Calculated properties

Formula, Symmetry, System, Functional, Mean initial-state estimate of the Sn 3d5/2 binding energy [eV], Range of the initial-state estimates of Sn 3d5/2 over the sites [eV]
Sn₅P₃F₂, R3̄m, element: Sn, "r2SCAN, initial state alone", 484.86, 0.40